Computed values

Crystal & Space group & Method & Remark & Formation energy [eV per atom] \\
\hline
Ag2InGa & P4/mmm & rVV10 & doubtful: it relaxed to a cell whose proportions differ from the given one's by over 8% & 0.0 \\